Calculated properties

tetragonal KCaSb (potassium calcium antimonide) (P4/nmm) by HSE06 → calculated minimum direct energy gap 2.43 eV
monoclinic LiTlBa₂Mg₄W₂O₈(PO₄)₄ (C2) by r2SCAN → ΔHf -2.6 eV atom⁻¹
trigonal Au₂Ti₄N₃ (gold titanium nitride) (P3̄m1), (0001)-oriented surface by r2SCAN (remark: on (0001), next to Au) → H₂O dissociation barrier starting from the gas-phase molecule at the r2SCAN level 1.58 eV, dissociation barrier of adsorbed H₂O (r2SCAN) 1.84 eV, ETS(H₂O dissociation, r²SCAN) 1.58 eV, r2SCAN dissociative adsorption energy of H₂O (adjacent fragments) 1.26 eV
cubic Ca₄Ga₆O₁₃ (calcium gallium oxide) (I4̄3m) by HSE06 → calculated minimum direct energy gap 4.90 eV, calculated Eg (with SOC) 4.80 eV, crystal density 3.58 g/cm³, energy above the convex hull of competing phases 34 meV per atom
triclinic Mg₁₁InSe₈S₄ (P1) by HSEsol → mean atomic volume 25 Å³/atom
cubic LaBe₁₂Si (lanthanum beryllium silicide) (Fm3̄c) by r2SCAN → net spin moment 0.0 Bohr magnetons per atom
orthorhombic Y₃BiO₇ (yttrium bismuth oxide) (Cmcm), (110)-oriented surface by r2SCAN (remark: may be polar) → surface energy γ 1.1 J m-2
orthorhombic CaNiSi₂ (calcium nickel silicide) (Cmcm) by r2SCAN → bulk modulus K 102 GPa
AgHF2 (P4/mbm), (001) surface by r2SCAN (remark: may be polar) → surface energy γ 1.1 J m-2
orthorhombic Cs₄ZnSe₃ (cesium zinc selenide) (Pnma) by r²SCAN+rVV10 → calculated Eg 2.3 eV
orthorhombic Fe₂AlGeSi (Pmma) by r2SCAN → net spin moment 0.0 Bohr magnetons per atom
Pt2ZnAl (P4/mmm) by r²SCAN+rVV10 → mean atomic volume 14 Å³/atom
rhombohedral ScInSi₂Se₆ (R3) by HSE06 → calculated minimum direct energy gap 2.49 eV, calculated Eg (with SOC) 2.16 eV
tetragonal Ca₂Cu₂Si (calcium copper silicide) (I4/mmm), (101)-oriented surface by r2SCAN → surface energy γ 1.0 J m-2
orthorhombic Hf₃Si₂S (Pmmn) by r2SCAN → net spin moment 0.0 Bohr magnetons per atom
tetragonal WSi₂O₇ (P4bm) by HSE06 → calculated Eg 4.8 eV
orthorhombic NaCu₆O₈ (sodium copper oxide) (Pmn2₁) by r2SCAN → crystal density 5.27 g/cm³, energy above the convex hull of competing phases 42 meV per atom, cohesion energy 3.93 eV atom⁻¹, DOS at EF 0.13 per eV per atom
thiospinel nickel cobalt sulphide by r2SCAN → net spin moment 0.0 Bohr magnetons per atom
HgZn6BeTe8 (P-42m) by G0W0 with spin-orbit coupling → calculated Eg 2.0 eV
cubic NbFeAs (niobium iron arsenide) (F4̄3m), elements: metals by r2SCAN → lowest energy change on exchanging the positions of two dissimilar atoms 4.61 eV
rhombohedral TlBaBi₂Nb₃O₁₂ (R32) by r2SCAN → mean atomic volume 18 Å³/atom
orthorhombic Pr₇In₃O₂ (praseodymium indium oxide) (Cmmm) by r2SCAN → ΔHf -1.4 eV atom⁻¹
trigonal NaZr₂N₃ (sodium zirconium nitride) (P3̄m1) by r2SCAN → net spin moment 0.0 Bohr magnetons per atom
trigonal Ba₃PS (P3m1) by r²SCAN+rVV10 → energy per unit area required to peel a layer from the bulk 35.4 meV/Å^2, E_exf (no vdW term) 29.2 meV/Å^2
PaTe3 (P21/m) by vdW-DF-cx → net spin moment 0.0 Bohr magnetons per atom
orthorhombic B₂SO₆ (001) (Ibam) by r²SCAN+rVV10 → valence band maximum below the vacuum level 7.7 eV
rhombohedral CsLa₂Y₂Te₅ (cesium lanthanum yttrium telluride) (R3̄m), element: Cs by r²SCAN+rVV10 → binding energy Eb of the least strongly bound cesium atom 1.56 eV, volume occupied by the most loosely bound cesium atom 1.1 Å³, change in total magnetization of the cell upon extraction of one cesium atom 0.00 μ_B
monoclinic Na₂Cu(SO₄)₂ (001) (C2/m) by r²SCAN+U → valence band maximum below the vacuum level 7.6 eV
monoclinic NiSi₃ (nickel silicide) (P2₁/m), (113)-oriented surface, NSP calculation by r²SCAN+rVV10 → surface energy γ 1.2 J m-2
monoclinic Co-Ni-Pt compound Co₅Ni₂Pt₅ (P2₁/m) by r2SCAN → crystal density 14.87 g/cm³, energy above the convex hull of competing phases 19 meV per atom, cohesion energy 5.23 eV atom⁻¹, DOS at EF 0.70 per eV per atom
Bi2O3 (Pa-3), no spin by HSE06 → calculated minimum direct energy gap 4.02 eV, crystal density 8.23 g/cm³; vs observed: Bi2O3 (bismite, P21/c): density = 9 g/cm³; Bi2O3 (β, tetragonal, P-421c): band gap = 2.58 eV
orthorhombic zirconium(IV) oxide (Pbcn) by r2SCAN → average surface energy of the equilibrium crystal shape 1.39 J m-2, equilibrium morphology flatness 1.06, elongation of the equilibrium crystal shape 1.04, equilibrium morphology sphericity 0.96, 5 nm particle formation energy -3.565 eV atom⁻¹; vs observed: ZrO2 (amorphous): mean surface energy = 0.5 J/m² (surface in air, drop solution calorimetry)